Within r2SCAN+rVV10, a cluster of 4 Sb atoms on the bare GaAs(110) surface (most stable flat-lying geometry) is found to have a shortest intracluster Sb–Sb distance of 2.89 Å, a nearest-neighbor distance to a surface As atom of 2.63 Å, a net Bader charge of the cluster of 0.22 e, a m_s of the cluster (Hirshfeld, net) of 0.0 Bohr magnetons and an adhesion energy relative to the free cluster frozen in its supported geometry (positive = bound) of 5.58 eV.